DFT (PBEsol) predicts that O_F in Fr2NaTlF6 [Fm-3m] (4.17% O) has a total spin magnetic moment of the cell of 1 Bohr magnetons and a largest local spin magnetic moment μ_spin of 0.861 Bohr magnetons.
AM05 gives the (100) CrB-type MoB surface (6.3 Å film) a theoretical band gap Eg of 0.00 eV. As measured, bulk MoB (β, Cmcm) has a band gap of 0 eV (metallic, no gap).
r2SCAN meta-GGA predicts that the (11-20) surface of AlSnS2 [R-3m] (5.2 Å film) has a γ_surf of 0.64 J m-2.
PET-OMAD-S (machine-learned potential) gives Y2AuSi2 [P4/mbm] a V/N of 19.6 Å³ per atom.
r2SCAN meta-GGA gives Sb substituting for Ge in In2GeTe [I-42d] (1 in 8) a unit cell dimension a of 6.448 Å, a cell parameter along the c axis of 12.88 Å, a mean dopant–neighbour distance over the 4 closest atoms of 2.835 Å and a volume change per atom of 2.161 %.
HSE06 hybrid DFT gives In_Ga (13-fold site) in BaPtPd2Ga4 [R-3m] (1 in 16) a substitution energy of 0.24 eV.
DFT (PBEsol) predicts that Cd substituting for Fe in FeSi2 [P4/mmm] (1 in 8) has a unit cell dimension a of 2.740 Å, a cell parameter along the c axis of 5.151 Å, a mean dopant–neighbour distance over the 8 closest atoms of 2.586 Å and a volume change per atom of 5.574 %.
BEEF-vdW gives Ag substituting for Cu in YbCuSb [P63/mmc] (1 in 8) (remark: doubtful) a near-Fermi-level density of states (DOS, window half-width ≈ 0.4 eV) of 0.087 states/eV per atom.
HSE06+D3(BJ) predicts that a sheet of TaNbAgS4 [P3m1] (2 layers) (remark: doubtful) has a vacuum work function of 6.03 eV.
DFT (PBEsol) gives ZnCdAc4O8 [Cmmm] (remark: doubtful: it relaxed to a cell whose proportions differ from the given one's by over 8%) an electron effective mass of 0.51 m₀.
optB88-vdW predicts that the (001) Ba3AuAg3 surface [C2/m] (15.9 Å film) has a near-Fermi-level density of states (DOS, window half-width ≈ 0.2 eV) of 0.553 states/eV per atom.
optB86b-vdW gives the (010) KCN surface [Cc] (10.9 Å film) an E_vac − E_CBM of 1.32 eV.
r2SCAN meta-GGA predicts that a neutral Hg-on-S antisite (next to 3 Cd and 1 Hg) in Cd7HgS2Se6 [P3m1] (32-atom cell) (remark: doubtful) has a total spin magnetic moment of the cell of 0.109 Bohr magnetons and a largest local spin magnetic moment μ_spin of 0.012 Bohr magnetons.
HSE06 hybrid DFT predicts that Sb_Se (site 2 of 2) in Mg2SeTe [Cm] (1 in 12) has a unit cell dimension a of 14.67 Å, a length of lattice vector b of 4.429 Å, a cell parameter along the c axis of 7.566 Å, a mean dopant–neighbour distance over the 4 closest atoms of 2.809 Å and a volume change per atom of 1.176 %.
DFT (PBEsol) predicts that V_Ca⁰ in Ca2Zn6Si3 [P31m] (33-atom cell, from the pure elements) has a defect formation energy of 3.04 eV.
DFT (PBEsol) gives Sn2OFBr [C2/m] a unit cell dimension a of 5.648 Å, a length of lattice vector b of 12.30 Å and a cell parameter along the c axis of 5.683 Å.